When CoNiSi4 (R-3m) (at 2.5 GPa) is calculated with r2SCAN, the density of states within about 0.2 eV of the Fermi energy is 0.163 states/eV per atom.

When W3MoGe3Si5 (Cm) (uniaxial [001] strain of -0.8%) is calculated with SCAN, the density of states within about 0.4 eV of the Fermi energy is 0.140 states/eV per atom.